Simulation summary

| Compound | Space group | System | Functional | Remark | Result | measured |
|---|---|---|---|---|---|---|
| a Ge vacancy near the interface of SiO2 on Si0.75Ge0.25(110) strained to Si | - | 4.6 Å into the Si0.75Ge0.25 from interface 2, at a site bonded to 4 Si | HSE06 hybrid DFT | one site in one model; the defect moves or rebonds away from this site; this method missed its lab check | configuration-coordinate difference ΔQ between the +1 and -2 charge states 9.2 amu^½ Å | - |
| amorphous In-Ga-Zn oxide (In:Ga:Zn = 3:1:2) | - | O atom (bonded to 3 In; 2.45 Å from the defect) at an O vacancy holding one H (charge +1; as H on metal; the missing O was bonded to 3 In and 1 Ga; nearest metals Ga at 1.9 Å, In at 2.2 Å, In at 2.3 Å, In at 2.7 Å and Zn at 3.0 Å) | r2SCAN meta-GGA | such values missed their lab check; a learned potential made the glass | ¹⁷O quadrupole coupling constant (C_Q) 4.72 MHz; EFG asymmetry parameter η 0.50 | - |
| 4H-carborundum | P6₃mc | substitutional Sc on the Si site paired with F at an interstitial site (Sc_Si–Fᵢ), 4H polytype, charge +1, spin 1/2, on the quasi-cubic site of Si, about Cs symmetry, nucleus: C with 4 Si at 1.87 to 1.90 Å, 2.75 Å from the atom with the most spin, mean of 2 alike | DD-PBE0 on HSE06 geometries | - | isotropic HFCC for ¹³C 11.3 MHz; anisotropic ¹³C HFC A_aniso (A∥ = A_iso + 2A_aniso) 6.58 MHz; Voronoi spin population of the atom 0.057 electrons | - |
| amorphous SiO2 with 4.1 F per nm² | - | etch step (*O)2SiF2 + ClF3(g) → (*O)SiF3 + *OClF2 (ClF3 breaking the Si-O back bond), at the Si that starts bonded to F at 1.56, F at 1.58, O at 1.60 and O at 1.61 Å, whose 1.61 Å bond breaks, 1.45 nm² cell | r2SCAN+rVV10 | not checked against measurements; one patch of a glass that a learned potential made; one site of one small amorphous model; other bonds change too; the surface is metastable, as it has a lower form | reaction energy E_rxn of product formation at the best site located, referenced to infinitely separated reactants -0.67 eV | - |
| hydroxylated α-Al₂O₃(0001), with 15.3 bridging OH per nm² | - | reaction O-H* + PCl3 → O-PCl2* + HCl (first ligand exchange), A_cell = 1.37 nm² | r2SCAN+rVV10 | - | change in outward dipole moment per cell from the pre-reaction to the post-reaction surface (any gaseous product removed) -0.60 e Å | - |
| reaction NiCp(NO)* + H* → Ni(NO)* + CpH* on Al-terminated Ni2Al3(10-11) | - | - | harmonic transition-state theory on optB88-vdW//rev-vdW-DF2 | the same calculation in rev-vdW-DF2 missed its lab check on barriers; probably too high; only an estimate, as no saddle converged | log10 of the forward rate coefficient in s⁻¹ per surface site at 200 °C, for unit coverages of the reactants -8.7; log10 of the forward rate coefficient in s⁻¹ per surface site at 300 °C, for unit coverages of the reactants -4.7; log10 of the forward rate coefficient in s⁻¹ per surface site at 400 °C, for unit coverages of the reactants -1.9 | - |
| Hf₀.₇₅Zr₀.₂₅O₂:Si (Pca2₁, Si on 3.12% of cation sites) | - | stress-free, one SQS (Hf₂₃Zr₈SiO₆₄), homogeneous switching, polar layers become spacers and spacers become polar | r2SCAN+rVV10 | this method missed its lab check; another path to the same state is lower; real films switch at far lower fields | ideal coercive field from the steepest point of the switching energy profile, forward 13.4 MV/cm; intrinsic E_c from the steepest slope of the path (backward) 13.5 MV/cm | - |
| In-Ga-Zn oxide (amorphous, 1:1:4 metal atomic ratio) | - | O atom (bonded to 1 Ga and 3 Zn at 1.89 to 2.17 Å), melt-quench model no. 5, without defects | r2SCAN meta-GGA | such values missed their lab check; a learned potential made the glass | ¹⁷O quadrupole coupling constant (C_Q) 2.54 MHz; EFG asymmetry parameter η 0.74 | - |
| clean (110) surface of molybdenum | - | band of the umbrella of CH3 bonded to Ga and Mo (one mode per cell) at the reacting site after the step GaMe3 → GaMe2* + Me*, 1.1 nm² per periodic cell | r2SCAN+rVV10 | such values missed their lab check in r2SCAN+rVV10; the product may have lower forms | harmonic wavenumber 1193 cm⁻¹; harmonic wavenumber after deuteration (H → D) 905 cm⁻¹ | - |
| beta-gallia | - | substitutional C on the O site paired with substitutional Zn on the Ga site (CO–ZnGa), most stable geometry for each charge state | HSE06 hybrid DFT | the pair may not be bound; not checked against measurements | lowest eigenvalue of the elastic dipole tensor in charge state -1, with the Fermi level at the VBM (positive for lattice expansion) -2.0 eV; elastic dipole P_mid (intermediate eigenvalue, positive for outward expansion of the crystal), charge -1, E_F = VBM 14.6 eV; largest elastic dipole eigenvalue at charge -1, Fermi energy at the valence-band maximum (positive if the lattice expands) 15.2 eV | - |
| amorphous Ga-Zn-O with Ga:Zn = 5:1 | - | O atom (bonded to 3 Ga; 2.75 Å from the defect) at an O vacancy (charge +2; the missing O was bonded to 3 Ga; nearest metals Ga at 1.7 Å, Ga at 2.4 Å, Ga at 2.7 Å, Ga at 2.9 Å and Ga at 3.2 Å) | LAK on r2SCAN geometries | such values missed their lab check; a learned potential made the glass | ¹⁷O quadrupole coupling constant (C_Q) 5.80 MHz | - |
| ZnF2(110) with one added ZnF2 unit | - | ligand transfer F* + AlCl(CH3)2 → Cl* + AlF(CH3)2, which hands Cl to the added Zn atom (originally bonded to 5 F), 1.65 nm² cell | r2SCAN+rVV10 | this method missed its lab check on barriers; a higher saddle may lie on the way; the product has a lower form | max_(i<j) (E_j − E_i) along the reaction path, including desorption 2.26 eV | - |
| Ta at the Σ11 [1-10] symmetric tilt grain boundary with (332) boundary plane in fcc Cu | - | solute coverage 0.83 atoms/nm² | r2SCAN meta-GGA | this method missed its lab check | minimum segregation energy over all sites, relative to the most stable bulk Cu site (negative if bound) -0.42 eV | - |
| bixbyite indium sesquioxide | - | substitutional Al on the In site paired with substitutional Si on the In site (AlIn–SiIn), most stable geometry for each charge state | HSE06 hybrid DFT | not checked against measurements | V_rel (q = +1, E_F = VBM) -17.9 Å^3; relaxation volume in charge state +1 with the Fermi level at the conduction band minimum -12.0 Å^3; minimum dE_f/dε over defect orientations for biaxial tensile strain in the (001) plane, q = +1, E_F at the VBM 130 meV/%; (dE_f/dε_∥)_max over orientations, (001) biaxial strain, tension positive, q = +1, E_F = E_VBM 285 meV/%; rate of change of the formation energy with uniaxial-stress tensile strain along [110], q = +1, Fermi energy at the valence band edge, lowest value over orientations -16 meV/%; strain coefficient of the formation energy (tension positive) for uniaxial loading along [110] with free lateral relaxation, most positive over orientations, charge +1, Fermi level at E_V 138 meV/% | - |
| gaseous C6F12O | - | name: perfluoro(2-methyl-3-pentanone) | G0W0@ωB97X-D3(BJ)//ωB97X-D3(BJ) | - | ionization energy of occupied level 1, counted from the highest, degenerate levels grouped 12.0 eV; ionization energy of occupied level 2, counted from the highest, degenerate levels grouped 14.2 eV; ionization energy of occupied level 3, counted from the highest, degenerate levels grouped 14.6 eV; ionization energy of occupied level 4, counted from the highest, degenerate levels grouped 15.6 eV; ionization energy of occupied level 5, counted from the highest, degenerate levels grouped 16.0 eV; ionization energy of occupied level 6, counted from the highest, degenerate levels grouped 16.4 eV | - |
| cyclo[CH₂CHCHCHCHCH] adsorbed on the Ru(0001) surface bearing 5.9 Cl per nm² | - | slab cell with a surface area of 1.02 nm² | rev-vdW-DF2 | - | net adsorbate charge (Bader partitioning of the electron density) -0.17 e; change in surface work function after adsorption -0.22 eV; ω_max of the adsorbate (harmonic) 3100 cm⁻¹ | - |
| diamond cubic Si | Fd-3m | Au on Si's site next to interstitial vanadium (V, which isn't a vacancy), net spin 2 μB at charge 0 and 3 μB at charge -1 | HISS | such values missed their lab check | emission linewidth at 0 K for electron capture by the 0 charge state 0.12 eV; photoluminescence linewidth at 0 K for recombination of a valence-band hole with the defect in charge state -1 0.12 eV | - |
| HfSi2 | Cmcm | free-standing 0.55 nm thick (001) film, 3 atomic layers | PBEsol on rescaled r2SCAN geometries | - | Fermi-level DOS per atom 0.528 states/(eV atom) | - |
| cleavage of the Ge–O bond by aqueous F⁻ in the Ge(OH)₃-OGe(OH)₃ cluster model of GeO₂ | - | plus 6 explicit H2O, etchant conc. 1 M, proceeding associatively on a path other than the lowest found | LC-ωPBE-D3(BJ)/SMD//B3LYP-D4 | this method missed its lab check | maximum Gibbs energy rise from the reactants or any minimum to a later transition state at 25 °C 61.7 kJ/mol | - |
| Ti diffusion along the Σ5 (310)[001] symmetric tilt grain boundary in fcc Ir | - | - | r2SCAN meta-GGA | this method missed its lab check | energy change on segregation from the lowest-energy site in bulk Ir (negative if energetically favourable) -0.24 eV | - |
| polar Pca2_1 HfO₂(111) slab between the (0001) faces of two ruthenium electrodes shorted together | - | 6 cation planes thick, hcp Ru strained to fit the film, abrupt single-domain model, polarization counted from cubic fluorite, with 1/2 O removed and 1/2 F added for each outermost cation at its top interface, polarized toward the top interface | r2SCAN+rVV10 | the same calculation in HSE06 missed its lab check | Φ_n (P pointing away from the interface) 2.08 eV; electron Schottky barrier height with polarization pointing toward the interface 2.21 eV; hole Schottky barrier height with polarization pointing away from the interface 2.84 eV; φ_Bp at the interface where P points from the film into the electrode 2.71 eV | - |
| fourth transition state (TS4) of HF₂⁻ attack on the Si-O bond of the SiO₂ model cluster Si(OSiH₃)F₂-OSiH₃ in water | - | 6 further explicit waters, etchant at 1 mol/L, associative path; at this point: Si-O breaks | ωB97M-V/SMD//B3LYP-D4 | - | Wiberg bond index of the Si–O bond to the leaving group 0.07; q_IAO(central Si) 2.02 e; leaving O atom charge (IAO) -0.88 e | - |
| an O vacancy with added 2 H near the interface of SiO2 on the polar faces of 4H-SiC (model 3) | - | 0.8 Å into the amorphous SiO2 from interface 1, the Si face, (0001), of 4H-SiC against SiO2 | r2SCAN meta-GGA | one site in one model; a metastable level in HSE06; the same calculation in HSE06 missed its lab check | position of the +2/+1 charge transition level relative to the valence-band maximum of 4H-SiC 0.93 eV | - |
| the reaction Rh(EtCp)(cod)* → Rh(EtCp)* + cod* on Rh(211) precovered with 7.9 NH per nm² | - | 1.78 nm² cell, cod: 1,5-cyclooctadiene | harmonic transition-state theory on RPBE//rev-vdW-DF2 | DFT didn't follow the whole path; may be too fast, as any rise to the separated fragments isn't counted; the reactant is unbound in this method, so this means little | decadic logarithm of the forward rate coefficient in s⁻¹ at 200 °C -12.7; decadic logarithm of the forward rate coefficient in s⁻¹ at 300 °C -8.1; decadic logarithm of the forward rate coefficient in s⁻¹ at 400 °C -4.9 | - |
| orthorhombic disilicon dinitride oxide | Cmc2₁ | substitutional Al on the Si site paired with an O antisite on the N site (AlSi–ON), charge +1, spin 1/2, about C1 symmetry, nucleus: Si with 1 O at 1.61 Å and 3 N at 1.70 to 1.78 Å, 1.78 Å from the atom with the most spin | HSE06 hybrid DFT | the isotropic part lacks core polarization | isotropic HFCC of ²⁹Si 24.3 MHz; anisotropic HF interaction constant b for ²⁹Si (defined by A∥ = a + 2b) 0.28 MHz | - |
| cubic aluminium arsenide | F-43m | C_As at the As core of the 30° Shockley partial dislocation, Burgers vector 1/6⟨112⟩, line along ⟨110⟩, glide plane (111), core structure: glide set, with its core atoms paired along the line, one defect per 16.1 Å of line | dielectric-dependent r2SCAN hybrid on r2SCAN geometries | the same calculation in r2SCAN missed its lab check in Si; includes the potential of a charged line, which depends on the cell | binding energy to the dislocation in charge state -1 (positive = attractive) 0.66 eV | - |
| the reaction AlH3F* → AlH3* + F* on Al-terminated D023-ZrAl3(110) | - | - | harmonic transition-state theory on r2SCAN+rVV10//rev-vdW-DF2 | the same calculation in rev-vdW-DF2 missed its lab check on barriers | decadic logarithm of the forward rate coefficient in s⁻¹ at 200 °C 10.8; decadic logarithm of the forward rate coefficient in s⁻¹ at 300 °C 11.2; decadic logarithm of the forward rate coefficient in s⁻¹ at 400 °C 11.5; 300 °C reverse rate constant per site at unit coverages, log10(k/s⁻¹) 8.7 | - |
| slab model of the monoclinic Hf₀.₅Zr₀.₅O₂ (110) surface (P21/c, free-standing, 8 cation layers) | - | interleaved Hf and Zr planes, top and bottom surfaces each with 3 HCl adsorbed per 38 Å² cell | r2SCAN+rVV10 | not checked against measurements; sensitive to the arrangement of H | magnitude of the vacuum-level offset between the two faces 0.14 eV; ionisation potential shift relative to the clean slab (measured from the bulk valence band maximum, averaged over the two faces) 2.69 eV | - |
| hexagonal cobalt metal | P6₃/mmc | (40-43) facet, unreconstructed stepped surface, (10-11) terraces with closely spaced top two planes, edge termination second lowest in PBEsol energy, with 6-fold coordinated Co as its least coordinated atom | LDA on rescaled PBEsol geometries | not checked against measurements | WF 5.05 eV | Co (phase not stated): work function = 5 eV (clean surface in vacuum) |
| O on N's site with added H near the interface of Al2SiO5 on GaN(0001) | - | 4.1 Å into the GaN from interface 1, the Ga face, (0001), of GaN against Al2SiO5 | HISS | one site in one model; its depth differs with its charge; the same calculation in HSE06 missed its lab check | energy of the +2/0 transition level relative to the valence-band edge of GaN 2.91 eV | - |
| gas-phase ion-pair formation e⁻ + AsCl2(OtBu) → AsCl2⁻ + OtBu⁺ (rearranged) + e⁻ | - | - | CCSD(T)//ωB97X-D3(BJ) | not checked against measurements; a ground state's spin is unsure | 0 K thermochemical threshold energy 7.38 eV | - |
| V_O–H complex near the m-HfO₂(001)/a-SiO₂ interface | - | d = 5.9 Å from interface 1 into m-HfO₂ | r2SCAN meta-GGA | one site in one model; a metastable level in HSE06; the same calculation in HSE06 missed its lab check | thermodynamic transition level ε(+1/0) referenced to the valence band maximum of monoclinic HfO₂ 4.41 eV | - |